glassy Se₀.₆₂As₀.₁₇Ge₀.₁₁Si₀.₁ / r2SCAN with HSE06's shift (remark: a learned potential made the glass) / index of refraction at 1550 nm 2.420
glassy Se₀.₅₄Ge₀.₂₇Sb₀.₁₉ / r2SCAN with HSE06's shift (remark: a learned potential made the glass) / index of refraction at 1550 nm 3.403